Calculated properties

When PtPN in P2$_1$3 is calculated with HISS (remark: doubtful: it includes the strain energy of another functional's geometry), the ΔE$_{mix}$ vs. Pa$\bar{3}$ PtN$_2$ and Pa$\bar{3}$ PtP$_2$ is -124.2 meV/atom.